1. anatase TiO$_{2}$ with zinc replacing 1 of the titanium atoms and 1 zinc interstitial in every 8 formula units, relaxed to zero stress, lowest-energy configuration sampled, SG P1, axes as in ideal anatase, a ≤ b: LDA (remark: the same calculation in r2SCAN+rVV10 missed its lab check; the cell is polar, so this may be a frozen ferroelectric's response) fractional soft-mode contribution to ε$_{ion}$ along c 0.07